Calculated properties

ZrTaSi (space group I4/mmm), (001) surface, 7.3 Å film by DFT (PBEsol) → surface energy σ 1.9 J/m2
Ta2VRu5 (1 0 0) (space group Pbam), film 5.3 angstroms in thickness by BEEF-vdW (remark: doubtful: it includes the strain energy of another functional's geometry) → surface energy σ 2.9 J/m2
BaBiBO4 (1 1 0) (space group C2/m), film 9.5 angstroms in thickness by DFT (r2SCAN) → surface energy σ 0.7 J/m2
PdNi6 (space group R-3m), (11-20) surface, 5.0 Å film by DFT (r2SCAN) → surface energy σ 2.2 J/m2